First-principles data

Calculations on the recoil ejection of H from the surface of aminated m-HfO<sub>2</sub>(001) surface, with 3.8 nm⁻² bridging NH<sub>2</sub> and 3.8 nm⁻² bridging OH (H bonded to 1 surface O atom and 1.39 Å lower than the highest atom, initial velocity along the outward normal, 1.06 nm² supercell, T = 0 K) with DFT (r2SCAN) (remark: not checked against measurements) yield an energy required to fully detach neutral H without re-optimisation of any atomic positions of 5.23 eV.

With r2SCAN+rVV10, we obtain for an unsupported 6-cation-layer ZrO<sub>2</sub> (111) slab cleaved from the monoclinic P21/c phase (clean surfaces, 2 Gd substituting for Zr and 1 O vacancy per 49 Å² cell, dopants in the subsurface (second) cation layer) (remark: not checked against measurements) an energy to dissolve cubic bixbyite Gd<sub>2</sub>O<sub>3</sub> in the host and precipitate monoclinic ZrO<sub>2</sub> of 0.061 eV per Gd and a dopant-induced shift in the vacuum-level step ΔE<sub>vac</sub> (dopant side minus far side) of -0.73 eV.

With optB88-vdW//rev-vdW-DF2, we obtain for Si<sub>2</sub>H<sub>6</sub>* dissociation to SiH<sub>3</sub>SiH<sub>2</sub>* + H* on Si/Ru(10-15) with 5.9 Si atoms/nm² (cell cross-section 1.35 nm^2) (remark: not checked against measurements; an adsorbate has partly split; an adsorbed state may be short-lived; it may split as it lands) a reaction energy relative to isolated adsorbed species, without coadsorbate interactions of -0.95 eV.

Calculations on an O atom (bonded to 3 Al at 1.75 to 1.99 Å; 1.8 Å into the amorphous Al2O3 from the interface) in a stack of amorphous HfO2 on amorphous Al2O3 with r2SCAN ΔSCF on HSE06 geometries (remark: atoms' shifts narrowly missed their lab check; one small model of the interface) yield an O 1s XPS peak shift towards higher binding energy from the average position inside the amorphous Al<sub>2</sub>O<sub>3</sub> of 0.16 eV.

With RPBE//rev-vdW-DF2, we obtain for the reaction Ir(EtCp)(chd)* → Ir(cyclo[C(CHCH3)CHCHCHCH])(chd)* + H* on Ir(111) precovered with 5.6 NH per nm² (1.61 nm² cell, chd: 1,3-cyclohexadiene) (remark: the barrier may be too high, as the path starts above the reactants' lowest state; counts from the reactant's rearranged layer; the top may be too high, as its layer is in a higher form than the reactant's; the search may have missed a lower arrangement of the layer) an apparent activation barrier, referenced to the gas-phase reactant of 2.15 eV.

With DD-RSH-CAM, we obtain for Fe on Pb's site in rock-salt PbSe (Fm-3m) a minimum Fe–Se interatomic distance in charge state 0 of 2.62 Å and a Fe dopant offset from the lattice site at q = 0 of 0.33 Å.

With DFT (r2SCAN), we obtain for a N_3≡Mg configuration, Mg substituting for the dangling-bond Ga, near the interface of SiO<sub>2</sub> on the polar GaN faces (interface 1 (SiO<sub>2</sub> on Ga-polar GaN(0001)), 0.6 Å into the GaN) (remark: one site in one model; not checked against measurements) a passivation reaction energy (negative if exothermic) exchanging atoms with hcp Mg and α-Ga (Fermi level at mid-gap of GaN) of -0.84 eV.

Calculations on an O atom (bonded to 2 In and 1 Ga; 2.48 Å from the defect) at interstitial H (charge +1; as a hydroxyl; nearest metals Ga at 2.5 Å, In at 2.6 Å, In at 2.8 Å, In at 3.1 Å and In at 3.3 Å) in non-crystalline In–Ga–Zn oxide with [In]:[Ga]:[Zn] = 3:2:1 with HSE06 on r2SCAN geometries (remark: such values missed their lab check; a learned potential made the glass) yield a ¹⁷O QCC (C_Q) of 5.53 MHz.